{"formula": "In3Al2P4As", "sg": "#44", "case": "(010) face, 8.1 Å film", "xc": "DFT-PBEsol", "average nearest-neighbour interatomic distance [Å]": 2.437, "film thickness (nucleus to nucleus) [Å]": 6.763, "separation of the closest pair of atoms [Å]": 2.338}
{"formula": "ordered FeGe0.5Si0.5", "sg": "#123", "case": "(110) face, 5.9 Å film", "xc": "DFT-PBEsol", "average nearest-neighbour interatomic distance [Å]": 2.379, "film thickness (nucleus to nucleus) [Å]": 4.549, "separation of the closest pair of atoms [Å]": 2.346}